Calculated properties

formula  system  theory  remark  result
MoO(NH)* → MoON* + H* on the Mo/N-terminated β-Mo2N(001) surface  -  RPBE//rev-vdW-DF2  this method puts whole depositions too far uphill  energy of reaction with all species adsorbed separately 0.75 eV
a-Al2O3 with a surface OH coverage of 7.2 per nm²  reaction O-H* + Mo(PhEt)2 → O-Mo(PhEt)(PhEt·H)* (Mo(PhEt)2 = bis(ethylbenzene)molybdenum) at a full inhibitor layer of bis(dimethylamino)dimethylsilane (bound by SiMe2(NMe2)2 + H* → SiC4H12N* + C2H7N; 1.8 per nm²), A = 1.11 nm² per cell  r2SCAN+rVV10  not checked against measurements; a spectator ligand has slipped on or left its metal; one patch of a glass that a learned potential made; the slab has a lower form  ΔE_rxn (separated reactants → adsorbed products) 0.99 eV
loss of one Cl atom from adsorbed Al(CH3)Cl to the Rh(111) surface, leaving Al(CH3)* and Cl*  -  rev-vdW-DF2  this method puts whole depositions too far uphill  energy of reaction with all species adsorbed separately -0.20 eV
reaction Co(iPr-amd)2* → Co(iPr-amd)* + iPr-amd* on Co(0001)  iPr-amd: N,N'-diisopropylacetamidinate  RPBE//rev-vdW-DF2  this method puts whole depositions too far uphill; may be bound too weakly, as this method favours another spin  energy of reaction with all species adsorbed separately -0.76 eV